With WC, we obtain for Hf substituting for Zr in ZrNbNO3 (P21) (1 in 4) (remark: doubtful: it includes the strain energy of another functional's geometry) a substitution energy of -0.28 eV. With MS-B86bl, we obtain for H substituting for F (site 2 of 3) in SbAuF6 (P-1) (1 in 24) (remark: doubtful: it includes the strain energy of another functional's geometry) a substitution energy of 2.04 eV. Calculations on a tellurium-for-sulfur substitution (2-fold site) in GePdS2Se (C2/m) (substitution level 1/12) with r2SCAN+rVV10 yield a substitution energy of 0.82 eV. Calculations on a lead-for-antimony substitution in CdSb2 (P-3m1) (substitution level 1/18) with r2SCAN+rVV10 (remark: doubtful: it includes the strain energy of another functional's geometry) yield a substitution energy of -0.07 eV. Calculations on a mercury-for-gold substitution in AuPt3Si4Sr2 (P-4m2) (substitution level 1/4) with N12 yield a substitution energy of 0.85 eV. With SG4, we obtain for a chlorine-for-selenium substitution (site 2 of 2) in ordered ScSe0.75S0.25 (Cmmm) (substitution level 1/12) (remark: doubtful: it includes the strain energy of another functional's geometry) a substitution energy of 1.09 eV. Calculations on a tantalum-for-hafnium substitution (site 2 of 4) in ordered Hf4.5Ti0.5In (P4/mmm) (substitution level 1/18) with LDA (remark: doubtful: it includes the strain energy of another functional's geometry) yield a substitution energy of 0.50 eV. Calculations on a lead-for-strontium substitution in distrontium stannate (Cmce) (substitution level 1/8) with SevenNet-l3i5 (machine-learned potential) yield a substitution energy of 3.77 eV.